First-principles data

amorphous Hf2Si2O5N2 network, one H2 molecule, at one cell's bottleneck, in a ring of 3 Hf, 4 Si, 3 N and 4 O atoms, centred 1.86 Å from the nearest atom of the undisturbed glass, closest contact H to O 2.13 Å, at the transition state by r2SCAN+rVV10 (remark: a learned potential made the glass) -> overall charge on the molecule by Bader partitioning -0.02 e, bond distance within the molecule 0.739 Å, maximum displacement d_max of any glass atom 0.48 Å, glass-network distortion energy ΔE_dist 0.26 eV
amorphous HfAl2O5, one triplet O2 molecule, at one cell's bottleneck, in a ring of 4 Al, 1 Hf and 5 O atoms, centred 1.74 Å from the nearest atom of the undisturbed glass, closest contact O to O 2.27 Å, at the transition state by r2SCAN+rVV10 (remark: a learned potential made the glass; the search can miss sites where the gas takes an electron or reacts; for the intact gas, which may also react with the glass) -> overall charge on the molecule by Bader partitioning -0.28 e, spin moment on the molecule normalized to the free-molecule value 0.86, bond distance within the molecule 1.251 Å, maximum displacement d_max of any glass atom 0.53 Å, glass-network distortion energy ΔE_dist 1.17 eV
amorphous TiSi2O6 network, one N2 molecule, guest stationary in the most stable position of one cell, its centre 3.12 Å from the nearest atom of the empty glass, nearest guest–host pair N–Ti at 2.60 Å by r2SCAN+rVV10 (remark: a learned potential made the glass; bonds of the glass change) -> overall charge on the molecule by Bader partitioning -0.01 e, bond distance within the molecule 1.111 Å, maximum displacement d_max of any glass atom 0.70 Å, glass-network distortion energy ΔE_dist 0.04 eV
Si30B8O72 model of borosilicate glass with four B for every 15 Si, one H2O molecule, at one cell's bottleneck, in a ring of 8 Si, 2 B and 10 O atoms, centred 2.21 Å from the nearest atom of the undisturbed glass, closest contact H to O 1.86 Å, at the transition state by r2SCAN+rVV10 (remark: the glass is a bond-switching model; a lower path may be missing) -> overall charge on the molecule by Bader partitioning 0.00 e, maximum intramolecular bond length d_max 0.965 Å, maximum displacement d_max of any glass atom 0.67 Å, glass-network distortion energy ΔE_dist 0.47 eV
amorphous Ta2O5 network, one triplet O2 molecule, at one cell's bottleneck, in a ring of 6 Ta and 6 O atoms, centred 1.22 Å from the nearest atom of the undisturbed glass, closest contact O to O 2.34 Å, at the transition state by r2SCAN+rVV10 (remark: a learned potential made the glass; bonds of the glass change; the search can miss sites where the gas takes an electron or reacts) -> overall charge on the molecule by Bader partitioning -0.15 e, spin moment on the molecule normalized to the free-molecule value 0.91, bond distance within the molecule 1.240 Å, maximum displacement d_max of any glass atom 1.30 Å, glass-network distortion energy ΔE_dist 1.89 eV
amorphous GeSe2, one HCl molecule, at one cell's bottleneck, centred 1.99 Å from the nearest atom of the undisturbed glass, closest contact H to Se 2.02 Å, at the transition state by r2SCAN+rVV10 (remark: a learned potential made the glass; a lower path may be missing) -> overall charge on the molecule by Bader partitioning -0.11 e, bond distance within the molecule 1.335 Å, maximum displacement d_max of any glass atom 1.21 Å, glass-network distortion energy ΔE_dist 0.68 eV
amorphous CaMgSi2O6 network, one triplet O2 molecule, at one cell's bottleneck, in a ring of 1 Ca, 5 Si and 6 O atoms, centred 1.24 Å from the nearest atom of the undisturbed glass, closest contact O to Ca 2.34 Å, at the transition state by r2SCAN+rVV10 (remark: a learned potential made the glass; bonds of the glass change; the search can miss sites where the gas takes an electron or reacts; a lower path may be missing) -> overall charge on the molecule by Bader partitioning -0.15 e, spin moment on the molecule normalized to the free-molecule value 0.93, bond distance within the molecule 1.240 Å, maximum displacement d_max of any glass atom 1.28 Å, glass-network distortion energy ΔE_dist 1.20 eV